DFT results

formula; symmetry; method; result
CsPbYI6; P312; r2SCAN + spin-orbit coupling; "VB spin splitting 110 meV; spin-splitting energy ΔE (CB) 350 meV"
LTON; P21, monoclinic; r2SCAN + spin-orbit coupling; "VB spin splitting 0.00 meV; spin-splitting energy ΔE (CB) 2 meV"
(C4H8O2S2)(C4H6O4); P-1; r2SCAN + spin-orbit coupling; "VB spin splitting 0.00 meV; spin-splitting coefficient α_VB 0.00 eV Å; spin-splitting energy ΔE (CB) 0.00 meV; spin-splitting parameter α of the conduction band 0.00 eV Å"
Ba2Ca3Bi4 intermetallic; P21/c, monoclinic; r2SCAN + spin-orbit coupling; "VB spin splitting 0.00 meV; spin-splitting coefficient α_VB 0.00 eV Å; spin-splitting energy ΔE (CB) 0.00 meV; spin-splitting parameter α of the conduction band 0.00 eV Å"
Ba2BiAt; R-3m, rhombohedral; r2SCAN + spin-orbit coupling; "VB spin splitting 0.00 meV; spin-splitting coefficient α_VB 0.00 eV Å; spin-splitting energy ΔE (CB) 0.00 meV; spin-splitting parameter α of the conduction band 0.00 eV Å"
potassium barium iodide (K6BaI8); Fm-3m, cubic; r2SCAN + spin-orbit coupling; "VB spin splitting 0.00 meV; spin-splitting coefficient α_VB 0.00 eV Å; spin-splitting energy ΔE (CB) 0.00 meV; spin-splitting parameter α of the conduction band 0.00 eV Å"
Li2YCl5; Cmcm; r2SCAN + spin-orbit coupling; "VB spin splitting 0.00 meV; spin-splitting coefficient α_VB 0.00 eV Å; spin-splitting energy ΔE (CB) 0.00 meV; spin-splitting parameter α of the conduction band 0.00 eV Å"
C14H12O2; P-1, triclinic; r2SCAN + spin-orbit coupling; "VB spin splitting 0.00 meV; spin-splitting coefficient α_VB 0.00 eV Å; spin-splitting energy ΔE (CB) 0.00 meV; spin-splitting parameter α of the conduction band 0.00 eV Å"
indium aluminum fluoride (InAlF4); I4/mcm, tetragonal; r2SCAN + spin-orbit coupling; "VB spin splitting 0.00 meV; spin-splitting coefficient α_VB 0.00 eV Å; spin-splitting energy ΔE (CB) 0.00 meV; spin-splitting parameter α of the conduction band 0.00 eV Å"
tetragonal palladium(II) sulfide; -; r2SCAN + spin-orbit coupling; "VB spin splitting 0.00 meV; spin-splitting coefficient α_VB 0.00 eV Å; spin-splitting energy ΔE (CB) 0.00 meV; spin-splitting parameter α of the conduction band 0.00 eV Å"
TlGaZrCl6; P-31c; r2SCAN + spin-orbit coupling; "VB spin splitting 0.00 meV; spin-splitting coefficient α_VB 0.00 eV Å; spin-splitting energy ΔE (CB) 0.00 meV; spin-splitting parameter α of the conduction band 0.00 eV Å"
strontium hexafluoroarsenate; I-42d, tetragonal; r2SCAN + spin-orbit coupling; "VB spin splitting 0.00 meV; spin-splitting energy ΔE (CB) 0.00 meV"
potassium tin phosphide (KSnP); R3m, rhombohedral; r2SCAN + spin-orbit coupling; "VB spin splitting 10 meV; spin-splitting energy ΔE (CB) 46 meV"
rubidium gold iodide (Rb3Au2I); I4/mmm, tetragonal; r2SCAN + spin-orbit coupling; "VB spin splitting 0.00 meV; spin-splitting coefficient α_VB 0.00 eV Å; spin-splitting energy ΔE (CB) 0.00 meV; spin-splitting parameter α of the conduction band 0.00 eV Å"
rubidium silver lead chloride (RbAgPbCl6); P312, trigonal; r2SCAN + spin-orbit coupling; "VB spin splitting 22 meV; spin-splitting coefficient α_VB 0.13 eV Å; spin-splitting energy ΔE (CB) 0.00 meV"
cerium scandium tungsten oxide (CeSc2WO8); Cmmm, orthorhombic; r2SCAN + spin-orbit coupling; "VB spin splitting 0.00 meV; spin-splitting coefficient α_VB 0.00 eV Å; spin-splitting energy ΔE (CB) 0.00 meV; spin-splitting parameter α of the conduction band 0.00 eV Å"